Formula, Space group, Case, Method, Remark, Result, measured
MgZn2S3, Imm2, -, LDA, without LO-TO splitting, highest Γ-point phonon frequency 373 1/cm, -
triclinic In₂Ga₂N₃Sb, P1, -, PBE, -, volumetric mass density 5.965 g/cm³; mean NN distance 2.109 Å; cell parameter a 3.360 Å; cell length b 5.684 Å; c-axis length 8.080 Å; mean distance d_avg of the 4 nearest atoms from the N site 2.140 Å, -
trigonal InGaSeTe, P3̄m1, "+2% (0001) biaxial strain, out-of-plane dimension fixed", PBE+D3(BJ), -, mean NN distance 2.660 Å; shortest In–neighbor distance in the first coordination shell 2.635 Å; maximum first-shell bond length around indium 2.820 Å, -
rhombohedral InGaNSb, R3m, +0.8% (0001) biaxial strain, PBEsol, -, volume per atom 21.7 Å^3/atom, -
trigonal Sc₃Al₂BN₆, P3m1, -, rSCAN, -, average electron effective mass 0.72 m_e, -
tetragonal CeAg₂Si₂, I4/mmm, -, RPBE, doubtful, electronic density of states near the Fermi level (within about 0.2 eV) 1.327 states/eV per atom; spin polarisation in the vicinity of the Fermi level 73.42 %, -
cubic V, Im3̄m, at a pressure of 1.5 GPa, PBEsol, -, cell parameter a 2.951 Å; volumetric mass density 6.581 g/cm³; mean NN distance 2.556 Å; shortest V–neighbor distance in the first coordination shell 2.556 Å; maximum first-shell bond length around vanadium 2.556 Å; ΔV/V -0.741 %, "V (Im-3m) at ambient pressure: a = 3.039 Å (293 K); V (bcc, Im-3m) at ambient pressure: density 6.1 g/cm³"
orthorhombic YB₃O₆, Ibam, +2.4% (100) biaxial strain, r²SCAN+SOC, -, hole effective mass mh* harmonically averaged over directions 2.110 m_e; strain energy 13.71 meV per atom; avg. in-plane stress (+ = tension) 8.913 GPa, -
orthorhombic In₂Ga₂Se₃Te, Fmm2, -, r²SCAN+D3(BJ), doubtful: it includes the strain energy of another functional's geometry, enthalpy of formation -0.51 eV atom⁻¹, -
trigonal ordered Ge₀.₂Si₀.₈C, P3m1, -, PBEsol, -, average electron effective mass 0.34 m_e, -
AuCuPtSn, F-43m, -, PBE, -, cell parameter a 6.471 Å; volumetric mass density 14.08 g/cm³; mean NN distance 2.802 Å, -
Ge, -, 2D sheet, PET-OMAD-S (machine-learned potential), without LO-TO splitting, highest Γ-point phonon frequency 324 1/cm, -
cubic Ti₃CrN, Pm3̄m, at a pressure of 1.5 GPa, PBEsol, -, cell parameter a 4.039 Å; volumetric mass density 5.284 g/cm³; mean NN distance 2.187 Å; mean distance d_avg of the 12 nearest atoms from the Cr site 2.856 Å, -
trigonal AlBSb₂, P3̄m1, -, PBE+D3(BJ), -, enthalpy of formation 0.37 eV atom⁻¹, -
BaPbZr2O6, Pmm2, -, PBE, -, average electron effective mass 0.70 m_e, -
orthorhombic TaNb₅N₆, Imm2, under uniaxial strain of -3% in the [001] direction, SevenNet-0 (machine-learned potential), -, volume per atom 10.9 Å^3/atom, -
monoclinic CdZnGa₄O₈, C2/m, -, SevenNet-0 (machine-learned potential), -, enthalpy of formation -1.64 eV atom⁻¹, -
trigonal W₃MoS₆Se₂, P3m1, under uniaxial strain of +1.5% in the [112̄0] direction, optB88-vdW, -, calculated minimum vertical band gap 0.901 eV, -
TiPdZn2, Fm-3m, -, PBE, -, enthalpy of formation -0.36 eV atom⁻¹, -
monoclinic TaPtTe₄, P2/m, -, PBE+D3(BJ), -, enthalpy of formation -0.21 eV atom⁻¹, -
Bi2ScAlO6, R3, -, SevenNet-l3i5 (machine-learned potential), -, "C44 48.72 GPa; Poisson's ratio (Voigt–Reuss–Hill average) 0.281; longitudinal acoustic velocity (polycrystalline average) 4.843 km/s; speed of sound (shear waves, polycrystal) 2.674 km/s; θD^el 380.7 K", -
Li4AuNiO5, Cmcm, -, PBE+U, -, magnetization M 0.00 μ_B/atom, -
Sn2PbSi, R3m, -1% uniaxial strain along [0001], r²SCAN+D3(BJ), -, electronic density of states near the Fermi level (within about 0.2 eV) 0.086 states/eV per atom, -
zinc-blende TaC, -, -, RPBE, -, electronic density of states near the Fermi level (within about 0.2 eV) 0.347 states/eV per atom; average electron speed at the Fermi level 7.129 10⁵ m/s, -